C15H17ClN2O (P-1, triclinic)
functional: r2SCAN+rVV10
calculated density: 1.42 g cm⁻³

AgZnF3 (R-3c, rhombohedral)
functional: r2SCAN meta-GGA
calculated density: 6.16 g cm⁻³

Ba4SrBi3O12 (C2/m, monoclinic)
functional: r2SCAN meta-GGA
calculated density: 7.32 g cm⁻³

AgIr(SO4)2 (C2/m, monoclinic)
functional: r2SCAN meta-GGA
calculated density: 5.42 g cm⁻³

Ba5P3 (P63/mcm, hexagonal)
functional: r2SCAN+rVV10
calculated density: 4.63 g cm⁻³

Cr5SnSe8 (Cm, monoclinic)
functional: r2SCAN meta-GGA
calculated density: 5.45 g cm⁻³

SrPdPtIn2 (P4/nmm, tetragonal)
functional: r2SCAN meta-GGA
calculated density: 8.78 g cm⁻³

quadruple perovskite BiMn7O12 (C2/m, monoclinic)
functional: r2SCAN+U
calculated density: 6.24 g cm⁻³

Ag3SnF8 (C222, orthorhombic)
functional: r2SCAN meta-GGA
remark: elastically unstable
calculated density: 4.61 g cm⁻³

Ba2SrIrO6 (Fm-3m, cubic)
functional: r2SCAN meta-GGA
calculated density: 6.87 g cm⁻³

Sr18Ni13O42 (P1, triclinic)
functional: r2SCAN+U
calculated density: 5.40 g cm⁻³

Ag2Cr2PS6 (C2/m, monoclinic)
functional: r2SCAN meta-GGA
calculated density: 4.21 g cm⁻³